Relaxed structures from a DFT study of interstitial O near the interface of amorphous Al2O3 on amorphous InGa3Zn2O8

They can include metastable forms and reference structures, such as a clean host or a free molecule. Learned potentials proposed many of the starting structures, and made any amorphous part.

A periodic cell (Al52Ga30In10O159Zn20), relaxed in HSE06:
271
Lattice="11 0 0 0 11 0 0 0 25.3497" pbc="T T T"
O 7.867 9.334 0.21
Ga 8.339 3.936 0.271
O 0.295 9.894 0.285
In 2.548 3.861 0.367
Zn 7.516 0.267 0.625
O 5.589 7.163 0.623
Zn 3.618 0.655 0.684
Ga 5.542 5.219 0.926
Ga 9.587 9.071 0.932
Ga 3.447 7.308 0.986
O 3.686 5.435 1.093
O 8.953 5.499 1.101
O 5.826 3.169 1.167
O 1.524 7.706 1.189
In 10.994 6.182 1.259
O 9 2.855 1.604
O 0.36 0.992 1.75
O 3 2.29 1.662
Zn 10.951 2.876 1.675
O 3.292 10.095 1.742
Zn 1.447 9.679 1.908
O 6.291 0.333 2.148
O 8.995 10.529 2.123
O 9.882 7.781 2.331
O 0.732 4.481 2.357
Ga 6.063 2.074 2.591
O 3.954 7.791 2.738
O 5.993 5.508 2.753
Zn 8.308 6.38 2.764
O 7.252 7.988 3.045
Ga 10.29 0.373 3.141
Zn 8.726 3.599 3.332
Ga 5.629 7.279 3.328
Ga 2.842 2.011 3.448
In 7.301 9.997 3.437
Ga 3.862 9.873 3.455
O 0.381 9.833 3.601
O 4.673 2.517 3.836
O 7.285 2.388 3.933
Zn 4.789 4.551 3.882
O 0.961 6.73 3.891
Ga 10.716 8.073 3.967
O 2.868 0.347 4.123
Ga 1.281 4.817 4.084
O 9.997 1.839 4.279
O 8.683 5.209 4.293
Zn 2.818 7.133 4.283
O 5.441 9.744 4.363
O 1.781 2.955 4.562
O 3.125 5.212 4.636
O 8.641 10.648 4.926
O 2.984 8.912 4.999
O 5.17 7.212 5.143
Zn 1.622 10.329 5.137
Ga 8.3 1.479 5.23
Ga 5.493 2.42 5.551
O 5.914 4.23 5.588
O 10.019 7.991 5.627
O 0.533 4.688 5.818
Zn 10.676 2.915 5.903
Ga 4.646 8.847 5.957
O 6.649 1.127 6.14
In 7.795 4.974 6.208
Zn 4.8 5.824 6.37
O 8.742 2.839 6.492
In 2.428 3.815 6.525
Zn 10.759 6.325 6.601
O 4.053 2.421 6.716
In 9.1 9.54 6.692
O 0.591 10.262 6.708
O 4.551 10.434 6.973
O 7.08 9.14 7.212
Ga 6.315 10.791 7.441
O 0.943 2.461 7.457
O 9.187 5.708 7.456
O 1.321 7.05 7.524
O 6.297 5.994 7.619
O 3.625 5.061 7.688
O 4.215 8.045 7.75
Zn 1.43 0.576 7.834
Ga 0.858 8.745 7.825
O 8.814 0.231 8.077
Ga 4.428 1.912 8.433
In 8.025 2.206 8.485
O 10.093 8.83 8.456
Ga 3.849 9.781 8.643
O 6.111 1.175 8.715
Zn 2.922 6.681 8.66
In 6.153 7.801 8.758
O 3.145 0.716 8.866
Ga 5.44 4.812 8.922
O 7.119 3.99 9.045
O 2.039 9.498 8.967
Zn 8.808 5.1 9.23
Ga 0.37 2.735 9.253
O 9.637 3.2 9.5
O 4.465 3.292 9.633
O 5.492 9.72 9.578
O 0.259 0.842 9.665
O 1.623 3.971 9.798
Ga 9.577 10.948 9.781
O 4.822 6.281 9.905
Ga 9.451 7.894 9.89
O 7.747 7.252 9.96
O 10.114 6.257 10.299
Zn 2.018 0.111 10.435
Zn 6.214 0.305 10.609
O 8.211 1.017 10.566
O 2.27 6.879 10.708
Ga 3.07 3.323 10.832
O 9.71 9.461 10.954
In 0.767 5.423 11.129
O 3.023 9.796 11.375
O 2.338 1.783 11.484
In 9.118 2.587 11.681
Zn 7.684 6.244 11.699
Ga 4.218 6.35 11.685
O 10.914 3.611 11.917
Ga 2.17 8.322 11.926
O 5.276 1.101 12.102
O 3.505 4.625 12.061
O 8.161 4.447 12.155
O 5.909 6.741 12.383
O 10.363 1.136 12.84
Ga 9.742 9.072 12.787
Zn 3.945 10.79 12.762
Ga 1.174 1.478 12.895
O 8.299 7.9 12.919
O 0.55 8.304 12.915
O 3.437 7.497 13.033
O 0.698 5.628 13.243
O 5.755 9.809 13.376
Ga 6.523 8.098 13.459
O 2.083 0.029 13.585
Ga 6.222 1.683 13.573
Al 0.055 4.054 13.626
O 8.082 2.128 13.657
O 6.02 3.567 13.743
Zn 4.203 4.133 13.774
Al 7.797 4.064 13.853
O 1.278 2.868 14.062
O 6.674 10.686 14.083
Al 0.695 7.047 14.209
O 9.677 10.054 14.322
Ga 9.449 1 14.567
O 9.567 4.129 14.563
O 7.465 5.594 14.832
Al 3.681 7.499 14.867
O 4.187 5.727 15.028
O 5.784 7.632 15.131
O 10.277 7.327 15.169
O 3.335 9.277 15.17
Al 2.013 10.486 15.246
O 5.425 1.517 15.323
O 2.03 6.798 15.284
O 3.242 3.485 15.527
Al 5.846 5.826 15.671
Al 8.765 6.527 15.704
Al 9.926 9.037 15.768
O 10.556 1.967 15.885
Al 1.434 2.546 15.85
Al 2.515 5.145 15.883
Al 6.434 0.233 16.005
O 8.221 0.431 15.992
O 2.26 0.998 16.088
O 0.82 4.31 16.128
O 8.317 8.261 16.129
O 0.603 9.691 16.075
Al 4.72 2.832 16.291
Al 9.94 3.693 16.351
O 5.803 4.211 16.577
O 5.711 9.775 16.608
O 8.232 3.027 16.82
Al 6.65 8.25 16.77
Al 4.052 9.319 16.812
O 9.095 5.296 16.941
O 4.052 7.603 17.027
O 6.765 6.411 17.185
Al 7.404 4.508 17.314
Al 8.208 1.421 17.461
O 2.662 5.306 17.629
O 2.863 10.21 17.627
O 4.232 2.071 17.762
O 1.571 2.567 17.84
Al 1.105 9.628 17.826
O 6.561 0.962 17.85
Al 2.693 1.05 17.962
O 10.367 3.519 18.24
Al 2.888 6.962 18.175
Al 1.224 4.368 18.266
O 1.462 7.969 18.276
O 10.302 9.148 18.3
O 6.898 8.492 18.525
O 0.936 0.236 18.637
O 9.44 0.929 18.592
Al 0.01 1.874 18.609
O 0.208 5.78 18.639
Al 9.558 5.093 18.961
Al 7.323 6.793 18.964
Al 10.804 7.475 19.035
Al 5.271 1.543 19.115
O 7.595 4.779 19.064
O 9.057 6.871 19.162
Al 9.562 10.332 19.401
O 4.671 9.235 19.623
O 3.454 0.874 19.687
Al 6.41 9.712 19.744
O 3.509 6.749 19.799
O 1.931 4.244 20.062
O 6.022 6.386 20.119
O 6.095 2.835 20.154
O 8.085 10.095 20.24
O 0.537 1.905 20.32
O 5.901 0.389 20.377
Al 1.049 0.162 20.514
Al 6.231 4.625 20.508
Al 4.889 7.722 20.621
O 2.097 9.693 20.603
Al 3.758 10.386 20.621
O 9.874 4.718 20.689
Al 3.002 5.437 20.823
O 0.228 7.475 20.765
O 10.49 10.396 20.867
Al 1.413 3.036 21.249
O 6.37 8.693 21.35
O 4.449 4.545 21.359
Al 6.719 1.661 21.482
Al 0.136 5.789 21.56
Al 1.774 8.123 21.569
O 8.38 2.352 21.948
O 1.892 6.225 21.948
O 3.655 8.204 21.893
Al 7.756 9.61 21.917
O 7.277 4.852 22.019
Al 8.948 4.195 22.098
O 1.126 0.386 22.31
O 2.779 2.438 22.26
O 0.512 3.972 22.405
O 4.018 10.924 22.406
Al 4.255 3.333 22.622
Al 10.725 10.206 22.645
O 7.087 0.1 22.71
O 5.726 2.384 22.812
O 9.195 9.058 22.778
O 9.88 5.939 22.859
Al 2.605 0.813 23.035
O 0.895 8.823 23.072
O 5.103 6.408 23.301
Al 6.658 5.758 23.406
Al 4.275 7.894 23.483
Al 5.458 10.803 23.463
Al 8.787 1.738 23.568
Al 9.354 7.446 23.561
O 10.08 0.553 23.923
O 9.338 3.579 23.938
O 7.655 7.118 23.969
O 5.497 9.12 24.042
Al 0.107 3.986 24.072
O 4.149 3.463 24.387
O 2.969 8.013 24.645
O 2.194 0.553 24.696
Al 5.778 2.542 24.732
O 6.721 4.602 24.805
Al 1.134 8.388 24.803
O 5.181 0.818 24.879
O 7.582 1.902 24.856
O 0.978 5.161 25.02
O 10.349 7.697 25.006
Al 6.658 8.18 25.017
O 0.62 2.616 25.082
Al 0.493 0.757 25.245

A periodic cell (Al52Ga30In10O159Zn20, charge -1, net moment 1 μB), relaxed in HSE06:
271
Lattice="11 0 0 0 11 0 0 0 25.3497" pbc="T T T"
Ga 8.373 3.923 0.22
O 7.876 9.351 0.229
O 0.289 9.903 0.272
In 2.527 3.9 0.397
Zn 7.563 0.298 0.682
Zn 3.599 0.694 0.674
O 5.634 7.186 0.732
Ga 5.544 5.228 0.933
Ga 9.597 9.075 0.927
Ga 3.438 7.333 0.977
O 3.691 5.467 1.111
O 8.964 5.479 1.129
O 5.796 3.172 1.193
In 10.989 6.184 1.235
O 1.518 7.719 1.175
O 8.984 2.845 1.596
O 0.354 0.993 1.738
O 2.985 2.317 1.668
Zn 10.934 2.88 1.666
O 3.304 10.124 1.729
Zn 1.459 9.717 1.876
O 9.007 10.538 2.128
O 6.302 0.338 2.164
O 0.76 4.48 2.338
O 9.899 7.789 2.329
Ga 6.072 2.077 2.604
O 3.95 7.829 2.73
O 6.015 5.497 2.76
Zn 8.328 6.394 2.764
Ga 10.305 0.378 3.142
O 7.277 7.996 3.077
Zn 8.702 3.629 3.297
Ga 5.639 7.281 3.251
Ga 2.861 2.023 3.449
Ga 3.881 9.878 3.438
In 7.318 10.004 3.451
O 0.41 9.845 3.585
O 7.304 2.388 3.943
O 4.69 2.52 3.855
Zn 4.827 4.554 3.903
O 1.013 6.739 3.868
Ga 10.768 8.078 3.942
O 2.896 0.358 4.112
Ga 1.31 4.83 4.065
O 10.032 1.839 4.281
O 8.712 5.217 4.286
Zn 2.866 7.14 4.303
O 5.456 9.784 4.367
O 1.801 2.963 4.564
O 3.152 5.207 4.64
O 8.671 10.657 4.919
O 3.011 8.928 5.003
O 5.169 7.228 5.086
Zn 1.649 10.338 5.112
Ga 8.346 1.494 5.237
Ga 5.53 2.424 5.563
O 5.946 4.234 5.596
O 10.106 8.019 5.616
O 0.578 4.716 5.803
Zn 10.728 2.943 5.866
Ga 4.684 8.865 5.941
O 6.702 1.154 6.17
In 7.84 4.982 6.202
Zn 4.854 5.877 6.362
O 8.794 2.871 6.479
In 2.499 3.845 6.499
Zn 10.825 6.346 6.601
O 4.101 2.413 6.742
In 9.146 9.529 6.675
O 0.69 10.298 6.72
O 4.621 10.438 6.99
O 7.137 9.136 7.216
O 1.012 2.51 7.42
O 9.226 5.776 7.42
Ga 6.393 10.796 7.449
O 1.402 7.064 7.505
O 6.362 6.011 7.583
O 3.698 5.072 7.681
O 4.282 8.034 7.712
Zn 1.537 0.649 7.773
Ga 0.936 8.763 7.806
O 8.871 0.25 7.976
O 10.177 8.858 8.438
Ga 4.507 1.87 8.454
In 8.074 2.24 8.475
Ga 3.914 9.755 8.643
Zn 2.992 6.706 8.668
O 6.173 1.119 8.772
In 6.233 7.779 8.756
O 3.191 0.698 8.871
Ga 5.473 4.804 8.877
O 7.16 4.016 9.008
O 2.119 9.44 8.992
Ga 0.419 2.802 9.197
Zn 8.86 5.2 9.204
O 9.716 3.335 9.431
O 0.333 0.894 9.6
O 4.516 3.277 9.626
O 5.521 9.639 9.603
Ga 9.656 10.99 9.666
O 1.686 3.99 9.805
O 4.901 6.27 9.87
O 7.882 7.219 9.915
Ga 9.581 7.929 9.913
O 10.28 6.3 10.257
Zn 1.986 0.03 10.373
O 8.393 1.187 10.39
Zn 6.266 0.117 10.717
Ga 3.117 3.303 10.811
O 2.428 6.921 10.761
O 9.734 9.546 10.884
In 0.891 5.469 11.163
O 3.097 9.859 11.397
O 2.379 1.761 11.506
In 9.152 2.689 11.605
Ga 4.237 6.38 11.644
Zn 7.709 6.336 11.714
O 10.994 3.603 11.931
O 3.5 4.634 12.029
O 5.209 1.192 12.057
O 8.206 4.517 12.144
Ga 2.306 8.385 12.062
O 7.537 10.718 12.184
O 5.922 6.837 12.314
Zn 3.661 0.237 12.618
Ga 8.959 9.583 12.598
O 10.254 1.217 12.817
Ga 1.049 1.581 12.824
O 8.228 7.929 12.918
O 3.571 7.477 13.095
O 0.819 8.382 13.067
O 0.696 5.639 13.252
Ga 6.163 1.927 13.398
Ga 6.452 8.157 13.491
O 1.942 0.128 13.552
O 8 2.212 13.643
O 5.971 3.732 13.692
Al 0.046 4.085 13.651
Al 7.81 4.127 13.829
Zn 4.103 4.204 13.776
O 6.265 9.958 13.842
O 1.253 2.883 14.082
Al 0.734 7.08 14.201
O 9.577 10.131 14.244
Ga 9.372 1.052 14.552
O 9.553 4.103 14.586
O 7.466 5.616 14.809
Al 3.677 7.473 14.917
O 5.471 1.398 15.104
O 4.174 5.684 15.099
O 10.274 7.26 15.148
O 5.731 7.587 15.138
O 3.277 9.288 15.144
Al 1.911 10.45 15.157
O 2.033 6.745 15.314
Al 6.379 10.868 15.337
O 3.263 3.417 15.519
Al 9.897 8.985 15.548
Al 5.855 5.778 15.668
Al 8.767 6.489 15.712
O 7.994 0.394 15.873
O 10.5 1.927 15.869
Al 1.427 2.506 15.852
Al 2.518 5.104 15.917
O 0.516 9.675 16.039
O 2.219 0.931 16.069
O 8.296 8.241 16.058
Al 4.769 2.71 16.186
O 0.829 4.264 16.168
Al 9.883 3.61 16.392
O 5.83 4.121 16.527
O 5.694 9.805 16.541
Al 6.618 8.238 16.723
Al 4.02 9.36 16.764
O 8.155 2.881 16.938
O 9.031 5.204 16.933
O 4.04 7.642 17.008
O 6.736 6.394 17.184
Al 7.378 4.414 17.366
Al 8.034 1.215 17.455
O 4.338 1.914 17.661
O 2.674 5.293 17.656
O 2.843 10.174 17.665
O 1.583 2.526 17.83
Al 1.051 9.603 17.804
Al 2.689 0.998 17.936
O 10.351 3.471 18.244
Al 2.895 6.973 18.162
O 1.442 7.938 18.222
O 6.602 0.63 18.323
Al 1.217 4.342 18.258
O 10.313 9.119 18.38
O 9.409 0.827 18.504
O 6.918 8.559 18.451
O 0.929 0.217 18.635
Al 10.976 1.818 18.594
O 0.177 5.739 18.634
Al 7.32 6.856 18.924
Al 9.533 5.061 18.992
Al 10.807 7.451 19.017
O 7.577 4.768 19.088
O 9.05 6.852 19.131
Al 5.186 1.55 19.208
Al 6.451 10.084 19.377
Al 9.525 10.288 19.427
O 3.462 0.914 19.681
O 4.804 9.362 19.662
O 3.532 6.822 19.786
O 6.013 2.92 20.123
O 1.948 4.257 20.053
O 6.036 6.451 20.083
O 0.534 1.905 20.303
O 8.011 10.074 20.253
Al 1.041 0.158 20.518
Al 6.22 4.709 20.509
O 5.799 0.478 20.62
Al 4.981 7.835 20.639
O 2.148 9.735 20.619
O 9.852 4.693 20.714
O 0.259 7.479 20.732
Al 3.826 10.449 20.683
Al 3.009 5.493 20.797
O 10.466 10.414 20.873
Al 1.406 3.053 21.236
O 4.445 4.617 21.386
Al 6.638 1.834 21.462
Al 0.138 5.805 21.559
Al 1.8 8.138 21.553
O 6.315 8.566 21.647
O 1.901 6.246 21.939
O 3.67 8.217 21.889
Al 7.679 9.553 21.91
O 8.313 2.344 21.969
O 7.252 4.883 22.029
O 2.779 2.453 22.25
Al 8.927 4.202 22.153
O 1.106 0.397 22.317
O 0.533 4 22.403
O 4.001 10.928 22.485
Al 10.704 10.187 22.64
Al 4.217 3.402 22.652
O 9.171 9.049 22.744
O 5.704 2.462 22.839
O 9.883 6.017 22.81
O 7.188 0.085 22.864
Al 2.58 0.836 23.052
O 0.892 8.825 23.056
Al 6.646 5.776 23.44
Al 8.511 1.355 23.453
O 5.078 6.402 23.459
Al 4.3 7.929 23.478
Al 5.462 10.806 23.517
Al 9.334 7.468 23.558
O 10.014 0.485 23.897
O 9.319 3.75 23.933
O 7.659 7.107 24.038
Al 0.082 3.985 24.062
O 5.463 9.153 24.161
O 4.112 3.493 24.414
O 2.97 8.034 24.634
O 2.16 0.582 24.707
Al 5.766 2.591 24.759
O 6.701 4.584 24.823
Al 1.135 8.394 24.786
O 5.166 0.87 24.888
O 7.579 1.907 24.86
O 0.974 5.159 25.009
O 10.345 7.708 25
O 0.558 2.611 25.072
Al 6.659 8.19 25.062
Al 0.446 0.767 25.223

A periodic cell (Al52Ga30In10O159Zn20, charge -1, net moment 1 μB), relaxed in HSE06:
271
Lattice="11 0 0 0 11 0 0 0 25.3497" pbc="T T T"
Ga 8.38 3.928 0.228
O 7.875 9.358 0.218
O 0.286 9.898 0.268
In 2.533 3.887 0.406
Zn 7.557 0.309 0.697
Zn 3.609 0.671 0.668
O 5.622 7.178 0.706
Ga 9.588 9.074 0.924
Ga 5.545 5.231 0.951
Ga 3.436 7.322 0.982
O 3.688 5.457 1.113
O 8.953 5.48 1.15
O 5.792 3.175 1.2
In 10.981 6.181 1.246
O 1.512 7.711 1.177
O 8.985 2.844 1.603
O 0.337 0.983 1.742
O 2.978 2.291 1.668
Zn 10.931 2.871 1.658
O 3.276 10.108 1.727
Zn 1.428 9.7 1.892
O 8.979 10.535 2.134
O 6.279 0.336 2.169
O 0.753 4.467 2.336
O 9.868 7.786 2.317
Ga 6.038 2.075 2.614
O 3.925 7.802 2.743
O 5.977 5.499 2.788
Zn 8.296 6.373 2.787
Ga 10.274 0.38 3.146
O 7.247 7.978 3.093
Zn 8.701 3.6 3.319
Ga 5.606 7.278 3.321
Ga 2.821 1.997 3.45
Ga 3.827 9.855 3.444
In 7.276 9.989 3.456
O 0.358 9.829 3.587
O 7.269 2.393 3.945
O 4.646 2.501 3.86
Zn 4.768 4.54 3.905
O 0.925 6.712 3.883
Ga 10.693 8.072 3.957
O 2.835 0.331 4.117
Ga 1.259 4.795 4.081
O 9.97 1.829 4.295
O 8.663 5.19 4.317
Zn 2.783 7.121 4.282
O 5.405 9.725 4.352
O 1.764 2.939 4.566
O 3.094 5.202 4.636
O 8.612 10.645 4.935
O 2.941 8.901 4.995
O 5.128 7.199 5.139
Zn 1.584 10.323 5.135
Ga 8.259 1.47 5.247
Ga 5.446 2.393 5.585
O 5.87 4.207 5.617
O 9.964 7.975 5.604
O 0.491 4.657 5.808
Zn 10.634 2.889 5.915
Ga 4.608 8.835 5.949
O 6.605 1.096 6.146
In 7.756 4.929 6.219
Zn 4.747 5.826 6.38
O 8.702 2.809 6.527
In 2.391 3.789 6.535
Zn 10.695 6.299 6.556
In 9.054 9.529 6.693
O 0.488 10.248 6.664
O 4.016 2.406 6.751
O 4.498 10.424 6.951
O 7.028 9.124 7.182
O 1.276 7.03 7.438
O 0.91 2.422 7.453
O 9.148 5.68 7.463
Ga 6.254 10.765 7.482
O 6.251 5.98 7.63
O 3.569 5.061 7.69
O 4.155 8.022 7.742
Zn 1.381 0.514 7.837
Ga 0.785 8.709 7.761
O 8.781 0.194 8.113
O 10.042 8.76 8.437
Ga 4.412 1.89 8.473
In 7.968 2.16 8.537
Ga 3.781 9.773 8.611
O 6.083 1.152 8.741
Zn 2.825 6.662 8.656
In 6.106 7.794 8.74
O 1.956 9.543 8.848
O 3.113 0.707 8.875
Ga 5.398 4.81 8.925
O 7.078 3.976 9.048
Ga 0.342 2.708 9.241
Zn 8.765 5.045 9.222
O 9.607 3.167 9.521
O 5.45 9.716 9.492
O 4.421 3.309 9.625
O 0.218 0.831 9.669
O 1.566 3.973 9.791
Ga 9.545 10.93 9.813
O 4.768 6.279 9.922
Ga 9.393 7.895 9.906
O 7.668 7.342 10.001
Zn 1.959 0.118 10.428
O 9.94 6.218 10.389
O 8.183 0.973 10.614
O 2.013 6.893 10.565
Zn 6.175 0.071 10.774
Ga 3.03 3.341 10.82
O 9.749 9.447 10.969
In 0.66 5.398 11.128
O 2.93 9.749 11.281
O 2.289 1.801 11.444
In 9.136 2.529 11.709
Zn 7.83 6.217 11.706
Ga 4.386 6.271 11.734
Ga 2.136 8.242 11.831
O 10.924 3.569 11.962
O 5.186 1.166 12.058
O 3.516 4.615 12.061
O 8.215 4.396 12.168
O 6.037 6.574 12.446
O 5.658 9.548 12.501
Zn 3.953 10.711 12.647
Ga 9.785 9.089 12.826
O 10.388 1.081 12.863
Ga 1.187 1.487 12.888
O 3.462 7.439 12.911
O 8.376 7.882 12.919
O 0.582 8.301 12.945
O 0.657 5.627 13.254
Ga 6.561 8.157 13.298
O 2.131 0.04 13.531
Ga 6.263 1.638 13.474
O 8.135 2.13 13.691
O 6.053 3.526 13.735
Al 0.068 4.042 13.667
Zn 4.239 4.079 13.753
O 6.856 10.739 13.821
Al 7.825 4.035 13.857
O 1.309 2.862 14.076
Al 0.727 7.043 14.228
O 9.737 10.03 14.403
Ga 9.477 0.963 14.598
O 9.591 4.086 14.623
Al 3.758 7.497 14.743
O 7.525 5.582 14.812
O 4.255 5.729 14.981
O 5.818 7.681 15.005
O 3.42 9.289 15.068
O 2.122 6.802 15.229
Al 2.076 10.494 15.177
O 5.558 1.456 15.313
O 10.361 7.293 15.27
Al 6.577 0.034 15.519
O 3.328 3.47 15.519
Al 5.913 5.841 15.608
Al 8.809 6.502 15.708
O 10.596 1.942 15.916
Al 1.497 2.55 15.856
Al 2.608 5.153 15.868
Al 10.005 9.012 15.874
O 0.72 9.678 16.041
O 8.225 0.379 16.057
O 2.33 0.993 16.057
O 0.911 4.312 16.144
O 8.358 8.237 16.095
Al 4.827 2.787 16.236
Al 9.918 3.615 16.398
O 5.853 4.215 16.534
O 5.803 9.816 16.475
Al 6.685 8.26 16.7
Al 4.141 9.357 16.7
O 9.081 5.23 16.944
O 8.186 2.926 16.972
O 4.163 7.66 17.009
O 6.779 6.446 17.145
Al 7.408 4.477 17.347
Al 8.125 1.29 17.56
O 2.738 5.352 17.614
O 2.985 10.219 17.597
O 4.38 2.033 17.731
O 1.654 2.564 17.824
Al 1.219 9.646 17.779
Al 2.787 1.053 17.929
O 10.419 3.503 18.229
Al 1.277 4.388 18.21
Al 2.996 7.012 18.152
O 1.531 7.985 18.232
O 10.333 9.152 18.168
O 6.645 0.659 18.317
O 6.958 8.594 18.44
O 1.025 0.231 18.606
O 9.496 0.878 18.579
Al 0.062 1.851 18.573
O 0.229 5.781 18.578
Al 9.581 5.105 18.95
Al 7.366 6.891 18.912
Al 10.871 7.477 18.96
O 7.612 4.837 19.071
O 9.107 6.91 19.097
Al 5.241 1.59 19.232
Al 6.5 10.106 19.382
Al 9.588 10.278 19.373
O 3.52 0.924 19.685
O 4.855 9.386 19.669
O 3.586 6.843 19.789
O 1.972 4.294 20.035
O 6.085 2.954 20.132
O 6.088 6.49 20.086
O 8.081 10.088 20.23
O 0.6 1.91 20.285
Al 1.103 0.167 20.494
Al 6.268 4.745 20.506
O 5.869 0.51 20.625
O 2.207 9.746 20.595
O 9.889 4.733 20.675
O 0.305 7.514 20.682
Al 5.028 7.861 20.65
Al 3.875 10.466 20.687
Al 3.045 5.514 20.788
O 10.555 10.35 20.805
Al 1.429 3.086 21.22
O 4.474 4.626 21.373
Al 6.689 1.872 21.477
Al 0.161 5.844 21.522
Al 1.84 8.158 21.536
O 6.358 8.613 21.64
O 1.921 6.265 21.92
O 3.704 8.237 21.892
Al 7.725 9.589 21.895
O 8.363 2.368 21.984
O 7.293 4.902 22.028
Al 8.986 4.251 22.149
O 2.793 2.477 22.243
O 1.135 0.396 22.292
O 0.524 4.006 22.391
O 4.032 10.956 22.477
Al 4.24 3.419 22.65
Al 10.744 10.185 22.605
O 9.208 9.065 22.724
O 5.731 2.486 22.842
O 9.894 6.048 22.762
O 7.224 0.101 22.868
Al 2.599 0.853 23.043
O 0.921 8.826 23.043
Al 6.667 5.774 23.445
O 5.101 6.407 23.422
Al 8.541 1.365 23.461
Al 9.344 7.482 23.544
Al 4.308 7.925 23.488
Al 5.491 10.81 23.513
O 10.047 0.488 23.873
O 9.339 3.797 23.945
O 7.675 7.113 24.036
Al 0.104 3.98 24.063
O 5.468 9.157 24.158
O 4.118 3.492 24.412
O 2.971 8.018 24.636
O 2.171 0.577 24.694
Al 5.778 2.601 24.762
O 6.704 4.585 24.83
Al 1.137 8.387 24.783
O 5.185 0.873 24.886
O 7.6 1.917 24.865
O 0.983 5.155 25.016
O 10.352 7.704 24.988
O 0.57 2.601 25.068
Al 6.662 8.19 25.058
Al 0.457 0.757 25.219
